A neutral Cu-on-Ru antisite defect (Cu_{Ru}) in Zn4Cu3Ru in P4/mmm, tetragonal (supercell of 32 atoms) was studied in r²SCAN, where its density of states within about 0.4 eV of the Fermi level equals 0.345 states/eV per atom.

Within GGA-PBEsol, a neutral Pd-on-As antisite defect (Pd_{As}) in CuPd2As in Fm-3m, cubic (supercell of 32 atoms) is found to have a density of states within about 0.4 eV of the Fermi level of 0.503 states/eV per atom.